Computed values

When a regular C–C bond in the near-interface region of SiO2-covered 4H-SiC polar surfaces (structural model 4) (1.1 Å into the 4H-SiC from interface 1, the Si face, (0001), of 4H-SiC against SiO2, total charge 0, reaction: C-C + H2S → C-SH + H-C) is calculated with r²SCAN+rVV10 (remark: one path at one site in one model; an end point may not be fully relaxed; not checked against measurements), the relative energy of the initial state (zero: separated neutral site and H2S gas molecule) is 0.98 eV.